Simulation summary

Formula & Symmetry & System & Functional & Magnetization M [Bohr magnetons per atom] \\
\hline
tetragonal LiCrPO$_4$ & #82 & - & PBE & 0.57 \\
CdMnSe2 & Cm & - & PBEsol0 & 0.00 \\
monoclinic La$_2$ScFeO$_6$ & #6 & - & PBEsol & 0.42 \\
rhombohedral Hf$_2$CoNiSi$_2$ & #160 & ε = +1% along [0001], all other strain components zero & revTPSS & 0.15 \\